{"compound": "H-covered Si(110)", "system": "reaction SiH2(g) + H* → SiH3* (insertion in a surface bond) at a surface Si atom, 1.25 nm² cell", "method": "r2SCAN+rVV10", "new Si-Si bond length in the product [Å]": 2.36, "Si-H internuclear distance across the new bond in the optimized product structure [Å]": 1.48}